{"formula": "MoSi2Ta", "sg": "No. 25", "case": "at 2.5 GPa", "xc": "PBE", "density of states N(E) averaged over approximately EF ± 0.4 eV [states/eV per atom]": 0.568}
{"formula": "Ge3HfSrZn6", "sg": "No. 174", "case": "-0.8% biaxial strain in the (0001) plane", "xc": "PBEsol", "density of states N(E) averaged over approximately EF ± 0.4 eV [states/eV per atom]": 0.262, "elastic strain energy [meV per atom]": 1.156, "average in-plane normal stress (+ tensile, − compressive) [GPa]": -1.346}
{"formula": "Mo3ReS6Se2", "sg": "No. 8", "case": "-0.75% biaxial strain in the (100) plane", "xc": "PBE+D3(BJ)", "density of states N(E) averaged over approximately EF ± 0.4 eV [states/eV per atom]": 0.226, "elastic strain energy [meV per atom]": 1.467, "average in-plane normal stress (+ tensile, − compressive) [GPa]": -1.697}
{"formula": "KO6Te2", "sg": "No. 227", "xc": "PBEsol", "density of states N(E) averaged over approximately EF ± 0.4 eV [states/eV per atom]": 0.071}